- cubic Mg3KCs4F12 (#229): r2SCAN 5p-projected electron count per Cs site in the occupied bands 5.9, centre of gravity of the occupied Cs 5p states with respect to the Fermi energy -4.05 eV, 3p-projected electron count per K site in the occupied bands 6.0, centre of gravity of the occupied K 3p states with respect to the Fermi energy -8.89 eV, 2p-projected electron count per F site in the occupied bands 5.8, centre of gravity of the occupied F 2p states with respect to the Fermi energy -0.84 eV